DFT results

a Si vacancy with added 4 H near the interface of pseudomorphic Si0.5Ge0.5 on Si(001) (3.4 Å into the Si from interface 1) was studied in HISS (remark: one site in one model; the defect moves or rebonds away from this site; not checked against measurements), where its binding energy w.r.t. 4 gas-phase H atoms (positive when bound), mid-gap Fermi level of Si0.5Ge0.5 equals 12.78 eV.

Within HSE, a 4H-decorated Si vacancy near the Si4O5N2/Si(001) interface (1.0 Å on the silicon side of interface no. 1) (remark: one site in one model; not checked against measurements) is found to have an energy released on binding 4 free H atoms at constant charge 0 of 11.71 eV, a binding energy relative to 4 free H atoms (positive if bound), Fermi level at the VBM of Si of 11.31 eV, a binding energy of 4 H atoms with respect to free atoms, positive for bound, Fermi level at the middle of the Si band gap of 11.71 eV and a binding energy relative to 4 free H atoms (positive if bound), Fermi level at the CBM of Si of 11.71 eV.

Within HSE, the Si vacancy plus 4 H near the interface of SiO2 on Si0.75Ge0.25(001) pseudomorphic to Si (z = 3.5 Å into Si0.75Ge0.25, with z = 0 at interface 1) (remark: one site in one model; a nearby site is lower; a lower state of another sort isn't counted; not checked against measurements) is found to have an E_bind (positive = bound) referenced to 4 H atoms in vacuum, EF = EC of Si0.75Ge0.25 of 11.28 eV.